- LaCoAl6 (P4/mmm), Ga substituting for Al (5-fold site), 1 in 24: r2SCAN+SOC substitution energy E_sub -0.57 eV
- Ga4HgSb4Te (R3m), Sn on the Sb site (site 3 of 4), 1 out of 16: rVV10 (remark: doubtful: it includes the strain energy of another functional's geometry) substitution energy E_sub 0.50 eV
- Ta5Sb4 (I4/m), neutral Ta antisite on the Sb site, 27-atom supercell, Sb-rich conditions: r2SCAN+SOC (remark: doubtful: it includes the strain energy of another functional's geometry) energy of formation 2.81 eV
- Al3Ga4As7 (C2), neutral vacancy on the Ga sublattice (site 1 of 2), relative to the pure elements, supercell of 56 atoms: DFT-r2SCAN (remark: doubtful) energy of formation 4.11 eV
- NiEuGe3 (I4mm), (1 0 0) facet, 8.6 Å thick film: SevenNet-l3i5 (machine-learned potential) surface energy γ 0.63 J/m2
- Pt7Pd5La2Sb2 (Fmm2): PET-MAD-S 1.6 (machine-learned potential) aggregate shear-wave velocity VS 1.869 km s⁻¹, Debye temperature from elastic constants 240.3 K
- CuCo2Ti3, (110)-cut slab, thickness ≈ 8 Å, Ir substituted for the outermost Co: DFT-r2SCAN (remark: doubtful) workfunction 4.23 eV
- CoVSi (R-3m), neutral Si antisite on the Co site (next to 2 Si and 6 V), relative to the pure elements, supercell of 24 atoms: MACE-MPA-0+D3(BJ) (machine-learned potential) energy of formation -0.14 eV
- Zn4Pd5Zr (P4/mmm): DFT-PBEsol mean atomic volume 14.5 Å³/atom
- FeNi2, (001) film, about 9 Å thick, with Co for the outermost Fe: DFT-PBEsol electronic density of states near the Fermi level (within about 0.2 eV) 1.153 states/eV per atom, spin polarisation in the vicinity of the Fermi level -68.43 %, maximum atom-resolved spin moment 2.724 μB
- MnTi4Se8 (R-3m), Sn on the Ti site (site 2 of 2), 1 out of 16: SevenNet-0 (machine-learned potential) substitution energy E_sub 2.29 eV
- MgAu5Ag2 (C2/m): DFT-r2SCAN electronic density of states near the Fermi level (within about 0.4 eV) 0.271 states/eV per atom
- ordered Ga0.5Al0.5P0.75As0.25 (Cmm2): DFT-HSE06 calculated electronic band gap 2.00 eV
- ordered Hf0.875Ti0.125C (P4/mmm): rVV10 electronic density of states near the Fermi level (within about 0.4 eV) 0.147 states/eV per atom
- Cu5SbAs2Se8 (P1), middle pair: DFT-r2SCAN electronic density of states near the Fermi level (within about 0.4 eV) 0.438 states/eV per atom
- V2S3 (R-3c), (10-11) surface, 4.6 Å film: DFT-PBEsol magnetic moment 0.21 μB per atom
- Pt3Ge2Si2 (C2/m), (0 0 1) facet, 10.0 Å thick film: DFT-HSE06 electronic density of states near the Fermi level (within about 0.2 eV) 0.297 states/eV per atom
- Nb3Te4 (P6_3/m): r2SCAN+rVV10+SOC electronic density of states near the Fermi level (within about 0.4 eV) 0.412 states/eV per atom
- yttrium monosilicide (P2_1/m): HISS calculated electronic band gap 0.00 eV [observed: YSi (Cmcm): band gap = 0 eV (metallic, no gap)]
- Ag5In3 (Amm2): PET-OMat-S (machine-learned potential) ΔEf -0.03 eV per atom
- Ni4YSb2 (P4_2/mnm): DFT-PBEsol incompressibility 139 GPa
- Cu3Au (P6_3/mmc), neutral vacancy on the Au sublattice, 24-atom supercell, Au-rich conditions: DFT-r2SCAN (remark: doubtful) energy of formation 1.56 eV
- In2Co (Fddd), (1 0 0) facet, 7.7 Å thick film: DFT-HSE06 calculated electronic band gap 0.00 eV
- Ca3As2P (P-62m): DFT-r2SCAN ΔEf -1.28 eV per atom
- NiRu4Hf5 (P4/mmm), (1 0 1) facet, 12.5 Å thick film: HISS workfunction 3.62 eV
- ordered PbS0.25Te0.125Se0.625 (I4/mmm): DFT-PBEsol mean atomic volume 28.5 Å³/atom
- Sr6Te4SSe (C2/m): DFT-HSE06 calculated electronic band gap 2.49 eV
- Ir3Rh5Sn4 (Pm): DFT-PBEsol mean atomic volume 15.6 Å³/atom
- Pd2Co3Fe (P3m1), (11-20) facet, 7.8 Å thick film: DFT-PBEsol calculated electronic band gap 0.00 eV
- Zn4CdMgO6 (Pm), Li on the Mg site, 1 out of 4: DFT-PBEsol substitution energy E_sub 2.88 eV
- In2ZnPd3 (P4/mmm), Cu on the Pd site (next to 4 In, 6 Pd and 4 Zn), 1 out of 12: DFT-r2SCAN electronic density of states near the Fermi level (within about 0.4 eV) 0.333 states/eV per atom
- HfCu2SSe2 (C2/m), (0 0 1) facet, 19.9 Å thick film: DFT-PBEsol surface energy γ 0.44 J/m2